Calculated properties

- monoclinic K1 Ru1 Ta2 Te3 in Pm, no. 6: r2SCAN plasma frequency along the a axis 0.27 eV, ω_p (E ∥ b) 1.19 eV, plasma frequency ω_p along c 0.22 eV, ratio of the largest to the intermediate plasma frequency (r2SCAN) 4.0
- rhombohedral As1 Ca2 S1 in R-3m, no. 166: r2SCAN plasma frequency along the a axis 3.90 eV, ω_p (E ∥ b) 3.90 eV, plasma frequency ω_p along c 0.22 eV